Compound; Space group; Case; Method; Remark; Energy of substitution [eV]
CdHgS2; P3m1; P substituting for S (next to 1 Cd and 3 Hg), 1 in 18; DFT (PBEsol); -; 1.55
Pt4S2Se3Te3; P3m1; P substituting for Te (site 2 of 3), 1 in 9; PET-OMat-S (machine-learned potential); doubtful: it includes the strain energy of another functional's geometry; -0.07